Calculated properties

r²SCAN gives Cu2PtNi [C2/m] a calculated band gap with spin-orbit coupling of 0.00 eV. r²SCAN predicts that Ca3Pt3Cu [Cmcm] has a calculated band gap with spin-orbit coupling of 0.00 eV. HSE gives Sb2Se [P-3m1] a calculated band gap with spin-orbit coupling of 0.07 eV. HSE predicts that U3CaRb4O12 [Im-3m] has a calculated band gap with spin-orbit coupling of 3.17 eV. r²SCAN gives NiHf4Ge4 [C2/m] a calculated band gap with spin-orbit coupling of 0.00 eV. HSE predicts that Ba3SbO [Cmcm] has a calculated band gap with spin-orbit coupling of 0.00 eV. r²SCAN predicts that PtFeV6 [Amm2] has a calculated band gap with spin-orbit coupling of 0.00 eV. r²SCAN gives AgPd4La2Sb3 [P-4m2] a calculated band gap with spin-orbit coupling of 0.00 eV. r²SCAN gives In3AuAgPtY3 [P-6] a calculated band gap with spin-orbit coupling of 0.00 eV. r²SCAN predicts that Pt2NiAl [I4/mmm] has a calculated band gap with spin-orbit coupling of 0.00 eV. HSE predicts that SnZr2SiTe2 [P-4m2] has a calculated band gap with spin-orbit coupling of 0.00 eV. r²SCAN predicts that CuSnP [P-6m2] has a calculated band gap with spin-orbit coupling of 0.00 eV. r²SCAN predicts that Sc6SbAs3S2 [C2/m] has a calculated band gap with spin-orbit coupling of 0.00 eV. HSE predicts that AuAgBaSb2 [P4/nmm] has a calculated band gap with spin-orbit coupling of 0.00 eV. r²SCAN gives Al4Pt3RuLa2 [P-4m2] a calculated band gap with spin-orbit coupling of 0.00 eV. r²SCAN predicts that Pt3Ni5Fe4 [P-1] has a calculated band gap with spin-orbit coupling of 0.00 eV. r²SCAN gives ZnTi2HfN [P4/mmm] a calculated band gap with spin-orbit coupling of 0.00 eV. HSE predicts that ZnMg31O32 [Pm-3m] has a calculated band gap with spin-orbit coupling of 6.32 eV. r2SCAN+rVV10 gives BiInCoLa2 [P4/mmm] a calculated band gap with spin-orbit coupling of 0.00 eV. HSE predicts that Rh2BiO5 [Cmcm] has a calculated band gap with spin-orbit coupling of 0.00 eV. r²SCAN gives SnCuPdRh [F-43m] a calculated band gap with spin-orbit coupling of 0.00 eV. r²SCAN predicts that Zn4Pt3PdCa2 [P-4m2] has a calculated band gap with spin-orbit coupling of 0.00 eV. HSE predicts that LiNa3Sb2S6 [C2/m] has a calculated band gap with spin-orbit coupling of 0.00 eV. r²SCAN gives Sn2Sr3Si2 [Immm] a calculated band gap with spin-orbit coupling of 0.00 eV.